AgAuS2 [C2/m], ε_[100] = +2%, uniaxial by r2SCAN+D3(BJ) => calculated band gap 0.00 eV
CdGe2I6 [C2/m] by hybrid DFT (HSE06) => calculated band gap 2.73 eV
KAgH3 [I4/mmm] by DFT-PBEsol => calculated band gap 0.00 eV
SrZn2GeP [I4mm] by DFT-PBEsol => calculated band gap 0.00 eV